Computed values

- gas-phase reaction Pt(CO)3(PMe3) → Pt(CO)3 + PMe3: PBE0-D3(BJ) (remark: not checked against measurements) bond dissociation enthalpy, ΔH_298 120.0 kJ/mol, entropy of reaction, ΔS$_{rxn}$ (T = 298 K, P = 1 bar) 165 J/(mol K)
- pseudomorphic Os on bare TaC(100): r2SCAN+rVV10 in-plane misfit strain with respect to bcc (100) of the same atomic volume (positive in tension) 3.9 %
- O3 adsorbed on TiN(111), with a full layer of O in the places of the next N, coverage 1.08 per nm², reacted: split into O (on Ti) and O2 (on Ti), 1 O-O bond opened: rev-vdW-DF2 (remark: not checked against measurements; an idealized termination; other products may be lower) energy change on reactive adsorption of the gas-phase molecule (negative if exothermic) -5.18 eV
- 3C-SiC (F-43m), interstitial Cl: r2SCAN with HSE06 band edges (remark: a lower state may be missing) most positive stable charge state 1 e, minimum stable charge state 0.00 e
- reaction Mo((CH3)3CN)2(N(CH3)2)2(g) + 12 HCOOH(g) → Mo(s) + 24 CO(g) + 27 H2(g) + 2 N2(g): ωB97M(2) with measured sublimation enthalpies (remark: the same calculation in ωB97M-V missed its lab check) reaction enthalpy at 298 K 21.36 eV
- SrTiO$_{3}$–BaZrO$_{3}$ perovskite superlattice with (110) orientation, 3 and 1 cation planes in turn, stress-free, space group Pmc21, pseudocubic axes a ≤ b: GGA-PBEsol (remark: not checked against measurements; the cell is polar, so this may be a frozen ferroelectric's response; its symmetry isn't settled; omits the quantum motion that keeps real SrTiO3 non-polar) ionic polarization calculated from formal charges 20.5 μC/cm2
- gas-phase reaction Mg(vinyl)2 → MgH(vinyl) + C2H2: r2SCAN-D4//PBE0-D3(BJ) (remark: not checked against measurements) ΔrH(298 K) 170.8 kJ/mol
- La,Ce-codoped t-HfO$_{2}$ (P42/nmc) with 12.5% La and 6.25% Ce on the cation sublattice and 3.12% of O sites vacant for charge compensation, stress-free, one quasi-random Hf26La4Ce2O62 cell: r²SCAN (remark: not checked against measurements; the tetragonal cell is distorted, and is tetragonal only on average; the cell is held, and may deform if free) mean electronic dielectric constant 4.79
- Ru(PhEt)(chd) adsorbed on Ru(10-11), PhEt: ethylbenzene, chd: 1,3-cyclohexadiene: detailed balance with unit sticking on rev-vdW-DF2 (remark: this method missed its lab check on binding energies) base-10 logarithm of the desorption rate constant in s⁻¹ at 200 °C -4.6, base-10 logarithm of the desorption rate constant in s⁻¹ at 300 °C -0.6, base-10 logarithm of the desorption rate constant in s⁻¹ at 400 °C 2.1
- the Σ9 (5 5 11)/(1 1 13)[1-10] asymmetric tilt grain boundary in diamond-cubic Si: r²SCAN (remark: from thin grains and few k-points, so it can be tenths of an eV off; a lower structure may exist) highest occupied level relative to the bulk VBM -0.09 eV, lowest unoccupied level measured from the bulk CBM 0.05 eV
- Al(CH3)Cp adsorbed on Al-terminated θ-CuAl2(001): rev-vdW-DF2 (remark: a bond is so stretched that an adsorbate may be little more than its pieces) Δφ on adsorption at 1.46 nm² per adsorbate -0.08 eV, highest-frequency harmonic mode of the adsorbate 3093 cm⁻¹
- cubic diamond (carbon), H-H pair (H$_\text{i}$–H$_\text{i}$), in its lowest form at each charge: HSE formation energy relative to the unstrained crystal at -1.5% hydrostatic volume strain, defect charge 0 335 meV, formation energy relative to the unstrained crystal at +1.5% hydrostatic volume strain, defect charge 0 -329 meV, E$_{f}$(ε) − E$_{f}$(0) for charge state q = 0, biaxial strain ε = -2% in the (001) plane, most favorable orientation 781 meV, E$_{f}$(ε) − E$_{f}$(0) for charge state q = 0, biaxial strain ε = +2% in the (001) plane, most favorable orientation -776 meV, E$_{form}$(ε = -1%) − E$_{form}$(ε = 0), uniaxial σ ∥ [110], q = 0, lowest-energy orientation 103 meV, E$_{form}$(ε = +1%) − E$_{form}$(ε = 0), uniaxial σ ∥ [110], q = 0, lowest-energy orientation -284 meV